formula & symmetry & functional & mean distance from the Sb site to its 4 nearest neighbours [Å] \\
\hline
monoclinic GaSbO$_4$ (gallium antimonate) & C2/m & DFT-r2SCAN & 1.950 \\
monoclinic AgSi$_2$Sb$_2$As & Cc & DFT-r2SCAN & 2.627 \\
monoclinic CdGa$_4$Sb$_4$Se & Cm & DFT-HSE06 & 2.663 \\
monoclinic InGa$_3$Al$_4$N$_2$Sb$_6$ & Cm & DFT-r2SCAN & 2.677 \\
InGaSbAs & Pm & DFT-r2SCAN & 2.714 \\
ZnCdSbN3 & Cm & DFT-r2SCAN & 2.009 \\
IrSbTe & P21/c & DFT-r2SCAN & 2.695 \\
Sc2In2Sb3F3 & C2 & DFT-r2SCAN & 2.888 \\
monoclinic Sb$_3$N$_5$ & C2/c & DFT-HSE06 & 1.986 \\
Ag3SbO4 & C2/c & DFT-r2SCAN & 1.900 \\
monoclinic In$_3$Al$_2$Ga$_2$Sb$_2$As$_5$ & Cm & DFT-r2SCAN & 2.732 \\
monoclinic SbAlPAs & Cm & DFT-r2SCAN & 2.742 \\
monoclinic Ga$_2$Al$_2$NSb$_3$ & Cm & DFT-r2SCAN & 2.639 \\
SrSnSb2O8 & C2/m & DFT-HSE06 & 1.879 \\